DFT results

Crystal & System & Functional & Remark & Al 2p XPS chemical shift vs. Al on the Ge site (q = -1) [eV] \\
\hline
Ge & nearest-neighbor Al$_{\mathrm{Ge}}$–H$_{\mathrm{i}}$ pair, at the measured lattice, charge 0, atom: Al with 1 H at 1.69 Å and 3 Ge at 2.41 to 2.43 Å, part of the defect & PBEsol ΔSCF on r²SCAN geometries & such values missed their lab check, which had only other elements; one k-point can split like atoms by about 0.3 eV & 0.69 \\